Simulation summary

RuPdCo2Ge4 [Pm] by GGA-PBE -> formation energy per atom -0.24 eV per atom
CuZn₃SbO₆ [R3̄c] by GGA-PBEsol -> formation energy per atom -1.15 eV per atom